Compound & Symmetry & Case & Functional & Remark & Specific surface energy [J/m²] \\
\hline
monoclinic B$_{2}$Ba$_{2}$MgS$_{6}$(100) slab & C2/m, No. 12 & 9.9 Å film & rSCAN & doubtful: it includes the strain energy of another functional's geometry & 0.45 \\
tetragonal AgAuPdSc(100) slab & I-4m2, No. 119 & 8.0 Å film & HSE & doubtful: it includes the strain energy of another functional's geometry & 1.36 \\
Mn2SnF6 & P-31m & (11-20) surface, 11.1 Å film & LDA & doubtful: it includes the strain energy of another functional's geometry & 0.45 \\
TiMo6 & Fmmm & (010) surface, 11.1 Å film & GGA-PBEsol & - & 2.98 \\
monoclinic ordered Hf$_{0.5}$Ti$_{0.5}$S$_{2}$(001) slab & P2$_{1}$, No. 4 & 12.2 Å film & GGA-PBEsol & - & 1.08 \\
orthorhombic Al$_{2}$Au$_{2}$Zn(010) slab & Pmmn, No. 59 & 8.7 Å film & SOGGA & doubtful: it includes the strain energy of another functional's geometry & 1.22 \\
orthorhombic AsGa$_{3}$NSb(100) slab & Imm2, No. 44 & 5.6 Å film & HSE & doubtful: it includes the strain energy of another functional's geometry & 0.51 \\
tetragonal MoRh$_{2}$Zn(110) slab & P4/mmm, No. 123 & 3.9 Å film & LDA & doubtful: it includes the strain energy of another functional's geometry & 2.72 \\
orthorhombic PdSiTi(110) slab & Pnma, No. 62 & 4.8 Å film & r²SCAN & - & 2.08 \\
tetragonal AgAl$_{2}$CuTe$_{4}$(100) slab & I-42m, No. 121 & 15.2 Å film & GGA-PBEsol & - & 0.80 \\
rhombohedral AgLaSeTe(11-20) slab & R-3m, No. 166 & 11.8 Å film & mBEEF & doubtful: it includes the strain energy of another functional's geometry & 0.37 \\
trigonal CoFe$_{2}$Ni$_{3}$(10-10) slab & P-3m1, No. 164 & 4.3 Å film & GGA-PBEsol & - & 2.70 \\
CeGa2 & P6/mmm & (11-20) surface, 4.2 Å film & r²SCAN & - & 1.28 \\
CdSn5Se6 & C2/m & (010) surface, 12.5 Å film & TM & doubtful: it includes the strain energy of another functional's geometry & 0.36 \\
tetragonal Pd$_{8}$Te(100) slab & I4/mmm, No. 139 & 8.3 Å film & HISS & doubtful: it includes the strain energy of another functional's geometry & 1.39 \\
Ca4IrCu & C2/c & (001) surface, 8.0 Å film & HSE & doubtful: it includes the strain energy of another functional's geometry & 0.68 \\
SrRuGa & P4/nmm & (101) surface, 11.3 Å film & GGA-PBEsol & - & 1.10 \\
tetragonal Mg$_{2}$SrY(110) slab & P4/mmm, No. 123 & 11.1 Å film & MACE-MPA-0 (machine-learned potential) & - & 0.57 \\
tetragonal Hf$_{4}$N$_{4}$Sc(001) slab & I4/m, No. 87 & 6.7 Å film & r²SCAN & - & 1.64 \\
orthorhombic Ca$_{2}$SnO$_{4}$ (calcium orthostannate) & Pbam, No. 55 & (100) facet, 5.7 Å film & optB88-vdW & doubtful: it includes the strain energy of another functional's geometry & 1.92 \\
Sc4TiO4Se4 & C2/m & (100) surface, 13.1 Å film & GGA-PBEsol & - & 0.85 \\
monoclinic TaW$_{2}$(100) slab & C2/m, No. 12 & 9.6 Å film & PET-MAD-S 1.6 (machine-learned potential) & - & 3.62 \\
Sc4Rh2CuZn & R-3m & (10-10) surface, 5.3 Å film & r²SCAN & - & 1.59 \\
Sc2SeS & R3m & (11-20) surface, 9.1 Å film & HSE & doubtful: it includes the strain energy of another functional's geometry & 1.13 \\
tetragonal CrIr$_{2}$Zn(110) slab & P4/mmm, No. 123 & 3.8 Å film & r²SCAN & doubtful: it includes the strain energy of another functional's geometry & 2.76 \\
MoSi2-type Ti2Pd & I4/mmm & (101) surface, 8.8 Å film & r²SCAN+SOC & doubtful: it includes the strain energy of another functional's geometry & 2.22 \\
orthorhombic Co$_{4}$IrRu(010) slab & Amm2, No. 38 & 3.9 Å film & GGA-PBEsol & - & 3.13 \\
tetragonal RuSn$_{3}$Sr(100) slab & I4mm, No. 107 & 4.8 Å film & PET-OMat-S (machine-learned potential) & - & 0.67 \\
cubic In$_{2}$Rh(111) slab & Fm-3m, No. 225 & 10.9 Å film & LDA+SOC & doubtful: it includes the strain energy of another functional's geometry & 1.01 \\
TiTaSb & I4/mmm & (001) surface, 14.3 Å film & r²SCAN+SOC & - & 0.82 \\
monoclinic Co$_{3}$Fe$_{2}$Ni$_{4}$(001) slab & C2/m, No. 12 & 10.5 Å film & MEAM (force field) & - & 2.11 \\
trigonal NiPt(11-20) slab & P3m1, No. 156 & 6.7 Å film & MEAM (force field) & - & 1.99 \\